Calculated properties

Ge-Si bond breaking by F⁻(aq) in SiGe modeled as a GeH2(SiH3)-SiH3 cluster, no additional explicit H2O molecules, 1 mol/L etchant, direct route without an adduct by PBE0-D3(BJ)/SMD//B3LYP-D4 (remark: this method missed its lab check; rough, as its top isn't a saddle; with so few waters the barrier may be far off; ωB97M-V's barriers for Ge and SiGe are far above those from measured etch rates) => Δ‡G at 25 °C (greatest increase from the reactants or any preceding local minimum) 104.0 kJ/mol, log10 of the per-bond transition state theory rate in s⁻¹ at 25 °C in 1 M etchant -5.4
Co(EtCp)2 adsorbed on Si-terminated CoSi2(111) precovered with 8.1 H per nm², slab area 1.49 × 10⁻¹⁴ cm² per cell by RPBE//rev-vdW-DF2 (remark: the same calculation in rev-vdW-DF2 missed its lab check on clean surfaces; the layer has a lower arrangement that the search missed) => surface binding energy of the adsorbate, Eb (negative if bound) 0.00 eV
amorphous Ga-Zn-O with Ga:Zn = 5:1, Ga atom (bonded to 4 O at 1.81 to 1.88 Å) (the 2nd highest in coupling of 3 such), pristine structure from quench run 5 by LAK on r2SCAN geometries (remark: such values missed their lab check; a learned potential made the glass) => gallium-71 quadrupolar coupling C_Q 16.8 MHz
gallium arsenide, substitutional vanadium on the Ga site, charge -1, spin 3/2, about C3v symmetry, nucleus: As with 4 Ga at 2.44 to 2.45 Å, 6.31 Å from the atom with the most spin, mean of 3 alike by HSE06 (remark: the isotropic part lacks core polarization; in a test radical the isotropic part was over 25% off the all-electron value) => smallest-magnitude principal value of the ⁷⁵As hyperfine tensor 13.2 MHz, ⁷⁵As principal hyperfine coupling constant of intermediate magnitude 13.3 MHz, largest-magnitude principal value of the ⁷⁵As hyperfine tensor 16.0 MHz
entrance-channel complex of the gas-phase Ga(CH3O)2(CH3) + CH3OH → Ga(CH3O)3 + CH4 protolysis, singlet state by PBE0-D3(BJ)//ωB97X-D3(BJ) (remark: not checked against measurements) => enthalpy relative to the separated reactants at 298 K -63.2 kJ/mol
BAs (F-43m) with Zn on 1.56% of the B sites (5.7×10²⁰ cm⁻³), periodic array of neutral dopants, at the undoped r2SCAN lattice, no spin-orbit coupling by LAK on r2SCAN geometries (remark: the same calculation in HSE06 missed its lab check) => computed bandgap shift upon doping, measured between the host-like band edges -0.155 eV
amorphous Ga-Zn-O with Ga:Zn = 1:5, Zn atom (bonded to 3 O and 1 H; to 4 O without the defect; 1.74 Å from the defect) at an O vacancy holding two H (charge 0; as two H on metals; the missing O was bonded to 1 Ga and 3 Zn; nearest metals Ga at 1.6 Å, Zn at 2.1 Å, Zn at 2.2 Å, Zn at 3.0 Å and Zn at 3.5 Å) by r2SCAN (remark: not checked against measurements; a learned potential made the glass; includes a lasting rearrangement of the glass; with the core hole its sign may differ) => initial-state ΔBE(Zn 1s) vs. the Zn mean in the defect-free film 0.64 eV, initial-state Zn 1s core-level binding energy shift relative to the same atom in the defect-free structure 0.76 eV
amorphous In-Zn-O with In:Zn = 1:5, O atom (bonded to 2 In and 2 Zn; 2.91 Å from the defect) at interstitial H (charge -1; as H on metal; nearest metals In at 1.8 Å, Zn at 2.7 Å, In at 2.8 Å, Zn at 2.9 Å and Zn at 2.9 Å) by r2SCAN (remark: such values missed their lab check; a learned potential made the glass; usually not the lowest form at this charge; includes a lasting rearrangement of the glass) => ¹⁷O C_Q -3.06 MHz, quadrupole asymmetry parameter η 0.49
near-interface V_N, SiO2 on the polar faces of Al0.25Ga0.75N, 5.9 Å into the Al0.25Ga0.75N from interface 2, the N face, (000-1), of Al0.25Ga0.75N against SiO2, total charge +2, reaction: H in the N vacancy → the vacancy + H on a nearby anion by r2SCAN + harmonic transition-state theory (remark: one path at one site in one model; the products have a lower arrangement; only H's modes are counted; no tunnelling; not checked against measurements) => reverse H/D kinetic isotope effect at 125 °C 3.9, reverse H/D kinetic isotope effect at 400 °C 2.3
Ni2Al3 [P-3m1], vacancy-mediated Re diffusion, Al-site substitutional–vacancy pair, vacancy also on the Al site by optB86b-vdW on r2SCAN geometries (remark: the same calculation in r2SCAN missed its lab check) => activation energy of diffusion at a fixed vacancy concentration 1.01 eV
bare Cu2O(111), surface Cu atom (bonded to O, and to O of the adsorbate; 0.6 Å below the adsorbate-free surface's top heavy atom) beside intact adsorbed EtOH, coverage 0.81 per nm² by HSE06 ΔSCF on r2SCAN+rVV10 geometries (remark: its lab check passed, but had no case like this; another termination may be more stable; the surface is metastable, as it has a lower form; includes a rearrangement of the slab; less sure for a transition metal in a compound) => ΔBE(Cu 2p3/2) vs. the substrate peak 0.31 eV
single Nb atom on freestanding 1H-WSe2 monolayer with two adjacent Se column vacancies (four Se atoms missing), relaxed adsorbed position, 77 atoms per periodic cell of the sheet by HSE06+rVV10 on r2SCAN+rVV10 geometries => E_HOMO vs. vacuum level on the side with the atom -5.03 eV, energy of the lowest unoccupied state referenced to the atom-side vacuum level -4.14 eV
formation of Co(PF3)4* and H* from CoH(PF3)4* on the Co/Si-terminated CoSi(100) slab with P preadsorbed at an areal density of 5.1 nm⁻², slab area 1.56 × 10⁻¹⁴ cm² per cell by optB88-vdW//rev-vdW-DF2 (remark: the same calculation in rev-vdW-DF2 missed its lab check on clean surfaces' barriers) => energy barrier for the surface reaction from the adsorbed initial state 0.91 eV, TS energy vs. gas-phase reactant 0.15 eV
bare Ta(110), surface Ta atom (bonded to 10 Ta, and to Cl of the adsorbate; level with the adsorbate-free surface's top heavy atom; one of 2 alike) beside the adsorbed product of the step AlCl3 → AlCl2* + Cl*, coverage 0.81 per nm² by RPBE ΔSCF on r2SCAN+rVV10 geometries (remark: its lab check passed, but had no case like this; the product may have lower forms) => Ta 4f7/2 core-level binding energy (CLBE, Fermi-level reference, aligned to one measured peak) 22.05 eV, ΔBE(Ta 4f7/2) vs. the substrate peak 0.49 eV
NH2NH adsorbed on Rh(111) precovered with 2.5 Me-amd per nm², 1.57 nm² cell, Me-amd: N,N'-dimethylacetamidinate by r2SCAN+rVV10//rev-vdW-DF2 (remark: the same calculation in rev-vdW-DF2 missed its lab check on clean surfaces; the slab's lower magnetic state isn't used; the clean surface's cell may differ in width) => change in E_ads with respect to the pristine surface (positive = less strongly bound) 0.25 eV
low-density amorphous InGaZnO4 (4.75 g/cm³), O atom (bonded to 3 In and 1 Zn; to 1 In, 1 Ga and 1 Zn without the defect; 3.32 Å from the defect) at interstitial H (charge -1; as a hydroxyl; nearest metals Zn at 2.6 Å, Zn at 2.7 Å, In at 3.0 Å, Ga at 3.5 Å and In at 3.8 Å) by r2SCAN (remark: such values missed their lab check; a learned potential made the glass; the structure isn't a minimum in HSE06; metals trap two of the electrons, and in HSE06 such forms are almost never as stable as charge +1; includes a lasting rearrangement of the glass) => ¹⁷O C_Q 1.63 MHz, quadrupole asymmetry parameter η 0.61
gas-phase reaction Hf(NH2)I3 + NH3 → Hf(NH2)2I2 + HI by PBE0-D3(BJ)//ωB97X-D3(BJ) (remark: the same calculation in ωB97M-V missed its lab check on transition metals' reaction enthalpies) => reaction enthalpy ΔHr (298 K) 70.6 kJ/mol
Y2O3(111) (bixbyite, Ia-3, clean surface), etch step *OH + *OH → *O + H2O(g) (H2O forming from OH and a neighbouring OH; once the site has reacted with 2 HCl), simulation box with 1.94 nm² in-plane area by rev-vdW-DF2//r2SCAN+rVV10 (remark: not checked against measurements; a better way to the gas may need less; the initial surface may have a lower form; the saddle may be that of another motion) => largest forward energy span between any two states of the reaction profile, including desorption 3.26 eV
Zr substituted for one Ti atom 4.2 Å below the TiN(100) surface by rev-vdW-DF2 => Zr height above the topmost atoms of the clean surface -4.24 Å, distance of Zr from the ideal lattice position 0.01 Å, d_min(Zr–N) 2.18 Å, d_min(Zr–Ti) 2.99 Å, q_Bader(Zr) 1.93 e, max. host atom displacement 0.10 Å
single H substituting for one O in amorphous Sn–Zn oxide of composition Sn:Zn = 2:1, EF = E_CBM, μ referenced to ½O2 and ½H2 by HISS (remark: a learned potential made the glass; not checked against measurements; some of its traps are shallow in r2SCAN, and may ionise in a larger cell; at some sites another trap is over 1 eV lower) => standard deviation of the site-dependent formation energy for the charge state q = -1 0.68 eV
beta-Si3N4 (0001) surface bearing 6.0 NH2 and 6.0 NH per nm², etch step (*N)2Si(OH)2 + H3PO4(g) → (*N)Si(OH)2(OPO(OH)2)···*NH (H3PO4 adding across the Si-N back bond; once the site has reacted with 1 H2O; the site also has a dative bond to *NH2), periodic surface cell, 1.50 nm² in area by r2SCAN+rVV10 (remark: this method missed its lab check on barriers; a higher saddle may lie on the way) => Ea from the adsorbed state 0.87 eV, energy of the transition state relative to the isolated reactants -0.67 eV, Ea,reverse relative to an intermediate 0.39 eV, overall barrier (largest rise from any state to a later one) 0.87 eV
atomic F adsorbed on Al-terminated Al3Ta(110) precovered with 17.2 F per nm², 1.4 nm² cell by RPBE//rev-vdW-DF2 (remark: the same calculation in rev-vdW-DF2 missed its lab check on clean surfaces; the surface itself rearranges; the layer rearranges into a lower form than its reference; the layer has a lower arrangement that the search missed; may include a further rebuilding of the surface; the layer is metastable) => surface binding energy of the adsorbate, Eb (negative if bound) -4.06 eV, change in E_ads with respect to the pristine surface (positive = less strongly bound) 1.06 eV
gaseous AsMe2(SMe), name: (methanethiolato)dimethylarsine by G0W0@ωB97X-D3(BJ)//ωB97X-D3(BJ) => BE of occupied level 7 (levels counted from the highest, degeneracies grouped) 14.7 eV, BE of occupied level 8 (levels counted from the highest, degeneracies grouped) 14.9 eV, BE of occupied level 9 (levels counted from the highest, degeneracies grouped) 17.5 eV
CH3CH(CH2)CH3 on Al-terminated NiAl(100) by rev-vdW-DF2 => shortest C-Al distance (adsorbate C, surface Al) 2.02 Å, C–C bond length in the adsorbate 1.53 Å, C–H bond distance in the adsorbate 1.15 Å
BN [F-43m], Cu on B's site, charge -1, 1 unpaired electron by HSE06 (remark: rough, as its electronic state depends on the k-points; the force constants are rough) => Cu–N stretching force constant for the 2 nearest N neighbors 17.7 eV/Å², Cu–N bond-stretching force constant k (3rd–4th closest N atoms) 16.6 eV/Å²
clean c-TaN(100) with a distorted structure, O atom (bonded to Mo, and to Ta of the surface) of intact adsorbed MoOCl4, surface concentration Γ = 0.65 nm⁻² by PBEsol ΔSCF on r2SCAN+rVV10 geometries (remark: not checked against measurements; the thin slab distorts; the surface is metastable, as it has a lower form; partly dissociated, with a bond stretched by over 18%; the slab is probably too thin, so it may be 0.4 eV off; at best metastable, as a reacted form is lower) => O 1s BE shift (after adding the work function of the surface without adsorbates, reference: O attached to Mo in MoOCl4 vapor) -5.66 eV
amorphous phase of In-Ga-Zn-O with 5:1:3 cation stoichiometry, O atom (bonded to 1 In, 1 Ga and 2 Zn; 3.64 Å from the defect) at an O vacancy holding one H (charge +1; as H on metal; the missing O was bonded to 3 In and 1 Zn; nearest metals Zn at 1.9 Å, In at 2.1 Å, In at 2.2 Å, In at 2.8 Å and Zn at 3.0 Å) by r2SCAN (remark: not checked against measurements; a learned potential made the glass; without the cell's charged background, about 0.2 eV higher per unit of positive charge; with the core hole its sign may differ) => initial-state ΔBE(O 1s) vs. the O mean in the defect-free film 0.32 eV, initial-state O 1s core-level binding energy shift relative to the same atom in the defect-free structure -0.01 eV
reconstructed clean m-HfO2(001) surface, subsequently with O exchanged for 2 F (0.9 per nm²), recoil ejection of HfF from the surface, E_kick = 23.85 eV away from the surface along its normal, on HfF as a whole incl. bridging ligands, single run, 6 Hf-O and 1 F-Hf anchoring bonds, Hf 1.42 Å below the topmost atom, 1.06 nm² cell, 0 K, fragment tracked as kicked atoms with attached ligands, dissociated ones removed by r2SCAN molecular dynamics => backward pull on the departing fragment at 100.01 fs 5.86 eV/Å, backward pull on the departing fragment at 122.41 fs -0.89 eV/Å, backward pull on the departing fragment at 149.62 fs 2.73 eV/Å, backward pull on the departing fragment at 179.3 fs 1.54 eV/Å, backward pull on the departing fragment at 211.15 fs 2.69 eV/Å, backward pull on the departing fragment at 259.93 fs -0.18 eV/Å
silicon, defect pair of a Ge substitutional and an Au substitutional (Ge_Si–Au_Si), charge +1, spin 1, about Cs symmetry, nucleus: Si with 4 Si at 2.34 to 2.36 Å, 3.88 Å from the atom with the most spin, mean of 2 alike by PBEsol on HSE06 geometries (remark: the ground state is unsure; the isotropic part lacks core polarization) => ²⁹Si isotropic hf coupling (Axx + Ayy + Azz)/3 -5.22 MHz, anisotropic ²⁹Si hyperfine constant b (A∥ = a + 2b) -1.93 MHz
clean Ru(0001), band of the C-H stretch of CH3 bonded to Al and Ru (one mode per cell) at the reacting site after the step AlMe3 → AlMe2* + Me*, computational cell 1.0 nm² in area by r2SCAN+rVV10 (remark: such values missed their lab check in r2SCAN+rVV10; the product may have lower forms) => harmonic wavenumber 2977 cm-1, anharmonic vibrational frequency in the Morse approximation 2844 cm-1, harmonic wavenumber ν̃ of the deuterated analogue (D instead of H) 2193 cm-1
Ta2N [P-31m], La on Ta's site by optB86b-vdW on r2SCAN geometries (remark: not checked against measurements) => La impurity formation energy, referenced to bulk La and bulk Ta 2.87 eV
the gas-phase protolysis B(CH3)(OH)2 + H2O → B(OH)3 + CH4 by transition-state theory with Eckart tunneling on ωB97M-V//ωB97X-D3(BJ) (remark: this method missed its lab check on rates) => log10 of the bimolecular rate constant in cm³/(molecule·s) at 100 °C (high-pressure limit) -34.0, log10 of the bimolecular rate constant in cm³/(molecule·s) at 200 °C (high-pressure limit) -29.8, log10 of the bimolecular rate constant in cm³/(molecule·s) at 300 °C (high-pressure limit) -26.9, log10 of the bimolecular rate constant in cm³/(molecule·s) at 400 °C (high-pressure limit) -24.8